According to HSE06 on r2SCAN geometries, an O atom (bonded to 3 In and 1 Ga; 3.20 Å from the defect) at interstitial H (charge -1; as a hydroxyl; nearest metals Zn at 2.5 Å, Ga at 2.5 Å, Zn at 2.5 Å, In at 2.6 Å and In at 2.8 Å) in amorphous multicomponent oxide with In, Ga and Zn cations in a mole ratio of 3:1:1 (remark: such values missed their lab check; a learned potential made the glass; it may ionize in a larger cell; metals trap two of the electrons, and in HSE06 such forms are almost never as stable as charge +1; includes a lasting rearrangement of the glass) has an oxygen-17 quadrupolar coupling C_Q of -2.57 MHz. At the optB88-vdW//rev-vdW-DF2 level, the reaction Ni(dmap)* + H* → Ni* + Hdmap* on Al/Ni-terminated NiAl(110) (Hdmap: 1-dimethylamino-2-propanol, dmap: 1-dimethylamino-2-propoxide) (remark: the same calculation in rev-vdW-DF2 missed its lab check) shows an activation barrier from reactants adsorbed at infinite separation of 1.68 eV. According to r2SCAN ΔSCF on r2SCAN+rVV10 geometries, a C atom (bonded to 3 H and C; 2.5 Å above the adsorbate-free surface's top heavy atom) of intact adsorbed acetone on clean C54 TiSi<sub>2</sub>(001) surface (adsorbed at an areal density of 0.64/nm²) (remark: not checked against measurements; the thin slab distorts; the surface is metastable, as it has a lower form) has a core-level C 1s binding-energy shift (relative to C bonded to 3 H and C in gaseous acetone, after adding the adsorbate-free surface's work function) of -2.09 eV, an initial-state part of the C 1s shift (relative to C bonded to 3 H and C in gaseous acetone, after adding the adsorbate-free surface's work function) of 0.57 eV and a final-state (screening) part of the C 1s shift (relative to C bonded to 3 H and C in gaseous acetone, after adding the adsorbate-free surface's work function) of -2.66 eV. According to transition-state theory on ωB97M-V//r2SCAN+rVV10, the reaction RuO4 → RuO4 (which only trades O with the surface, and is left with no bond to it) on amorphous MoO<sub>3</sub> surface bearing 4.1 OH groups per square nanometer, a model of the native oxide on Mo metal (10 Pa gas pressure, 1.46 nm² cell) (remark: r2SCAN+rVV10 missed its lab check on sticking probabilities; a product has no bond to the surface, and might desorb; an upper limit; from a constrained structure, not a true saddle; one patch of a glass that a learned potential made; with estimated vibrations) has a common logarithm of the rate coefficient for the reverse process (per second) at 250 °C of -1.2. According to r2SCAN+rVV10//rev-vdW-DF2, the reaction CH3NCH* → CH2NCH* + H* on Ir(111) (remark: not checked against measurements) has a surface reaction energy ΔE, each adsorbate in its own cell of 0.16 eV. According to B3LYP-D4/C-PCM, the third intermediate in the aqueous cleavage of the Ge-Sn bond of Ge(OH)3-SnH3 (a cluster model of GeSn) by HF2⁻ (3 further explicit waters, etchant at 1 mol/L, associative path; at this point: with the bond broken and a new group on the center) has a Ge(central)–Sn(leaving) bond length of 5.193 Å. According to transition-state theory on rev-vdW-DF2//r2SCAN+rVV10, the reaction Hf(OtBu)4 → Hf(OtBu)3* + OtBu* (Hf(OtBu)4 = tetrakis(tert-butoxo)hafnium) at a full inhibitor layer of bis(dimethylamino)dimethylsilane (bound by SiMe2(NMe2)2 → SiC6H17N2* + ½ H2; 1.9 per nm²), less one molecule per cell, on clean Ru(0001) surface (10 Pa gas pressure, 1.57 nm² cell) (remark: not checked against measurements; a product has no bond to the surface, and might desorb; the product can fall back, so it assumes a further step that takes 1 s; with estimated vibrations) has a log10 of the net rate per site in s⁻¹ at 150 °C, ignoring competing reactions of -27.7, a log10 of the net rate per site in s⁻¹ at 250 °C, ignoring competing reactions of -25.8 and a log10 of the net rate per site in s⁻¹ at 350 °C, ignoring competing reactions of -24.5. According to DFT-HSE06, F on O's site next to Li on Zn's site in InGaZnO4 [P2/m] (Ga and Zn ordered in rows, charge +1, spin 1/2, on the O site with 3 In and 1 Zn at a mean 2.12 Å, about Cs symmetry, nucleus: Zn with 4 O at 1.93 to 1.98 Å, 2.53 Å from the atom with the most spin) (remark: the isotropic part lacks core polarization) has a principal component of A(⁶⁷Zn) with the smallest absolute value of -13.7 MHz, a ⁶⁷Zn HFC tensor eigenvalue of intermediate magnitude of -19.8 MHz and a ⁶⁷Zn principal hyperfine coupling constant (largest in magnitude) of -20.8 MHz. According to ωB97M-V//ωB97X-D3(BJ), gaseous MoCpBr2 (name: dibromo(cyclopentadienyl)molybdenum) has an E(cation//cation) − E(cation//neutral) of -0.30 eV and an energy change of the anion on relaxation from the neutral geometry of -0.13 eV. According to LAK on r2SCAN geometries, a Zn atom (bonded to 4 O; 3.11 Å from the defect) at interstitial H (charge +1; as a hydroxyl; nearest metals Zn at 2.5 Å, Zn at 2.5 Å, Zn at 2.5 Å, In at 2.6 Å and Zn at 3.1 Å) in amorphous multicomponent oxide with In, Ga and Zn cations in a mole ratio of 1:3:6 (remark: such values missed their lab check; a learned potential made the glass) has a ⁶⁷Zn quadrupolar coupling constant C_Q of 23.1 MHz. According to r2SCAN on HSE06 geometries, the H-N pair (H<sub>i</sub>–N<sub>O</sub>) in bixbyite In<sub>2</sub>O<sub>3</sub> (charge +1, spin 1/2, about C1 symmetry, nucleus: In with 5 O at 2.09 to 2.20 Å and 1 N at 2.55 Å, 2.55 Å from the atom with the most spin) (remark: this charge is never the stable one; the isotropic part lacks core polarization) has a Fermi contact hyperfine parameter a of ¹¹⁵In of -224 MHz and an anisotropic ¹¹⁵In hyperfine interaction constant b (A∥ = a + 2b) of 10.1 MHz. According to harmonic transition-state theory on rev-vdW-DF2, the formation of Ta(NH)* and HI* from Ta(NH)I* and H* on the nitrogen-terminated (10-11) facet of ε-TaN (remark: this method missed its lab check on barriers; only an estimate, as no saddle converged) has a log10 of the forward rate coefficient in s⁻¹ per surface site at 200 °C, for unit coverages of the reactants of -13.1, a log10 of the forward rate coefficient in s⁻¹ per surface site at 300 °C, for unit coverages of the reactants of -8.3 and a log10 of the forward rate coefficient in s⁻¹ per surface site at 400 °C, for unit coverages of the reactants of -4.9. At the r2SCAN ΔSCF level, an O atom (neighbours Ga at 1.81 Å (which has 4 O), Ga at 1.87 Å (4 O), Ga at 1.91 Å (4 O); 2.42 Å from the defect) at an O vacancy (charge +2; the missing O was bonded to 2 In and 2 Ga; nearest metals Ga at 2.3 Å, In at 2.3 Å, Ga at 2.6 Å, In at 2.6 Å and In at 3.4 Å) in amorphous In-Ga-Zn oxide (In:Ga:Zn = 4:2:3) (remark: not checked against measurements; a learned potential made the glass; without the cell's charged background, about 0.2 eV higher per unit of positive charge) shows a ΔBE(O 1s) relative to the O mean in the defect-free film of 1.48 eV. According to B2GP-PLYP-D3(BJ)//ωB97X-D3(BJ), the gas-phase dissociation tfac → CH3C(O)CHCCF3 + O (parent molecule: the neutral radical of the trifluoroacetylacetonato ligand) (remark: not checked against measurements) has a bond dissociation energy at 0 K of 5.31 eV. According to HSE06-D3(BJ)//r2SCAN+rVV10, the etch step (*Si)SiF3 + HCl(g) → *SiH + SiClF3(g) (HCl breaking the last Si-Si back bond; once the site has reacted with 2 HF) on Si(111), with one H on each top Si atom (1.15 nm² cell) (remark: not checked against measurements; a better way to the gas may need less; other bonds change too; the product probably lies well above its usual form) has a product desorption energy of 0.32 eV. At the r2SCAN-D4/SMD//B3LYP-D4 level, the breaking of the Ga-P bond in a cluster model of GaP, Ga(OH)<sub>2</sub>(H<sub>2</sub>O)-PH<sub>2</sub>, on reaction with HF in the aqueous phase (1 further explicit water, etchant at 1 mol/L, a path on which the metal first binds the new group) (remark: this method missed its lab check; includes the metal's uptake of water; the metal may hold too few waters) shows a ΔG of the reactant complex vs. separated reactants (25 °C) of -18.0 kJ/mol, a ΔG‡(TS1) relative to separated reactants (Ga–F formation + 2 H transfers, 25 °C) of 12.9 kJ/mol, a Gibbs free energy of the first intermediate (bond intact, new non-water ligand on the metal) relative to the separated reactants at 25 °C of -33.6 kJ/mol, a G(TS2, 3 H transfers) − G(separated reactants) at 25 °C of 20.3 kJ/mol, a G(INT2) − G(separated reactants) at 25 °C (bond intact, new non-aqua ligand on the metal) of -9.3 kJ/mol and a Gibbs free energy of the product complex relative to the separated reactants at 25 °C of -23.9 kJ/mol.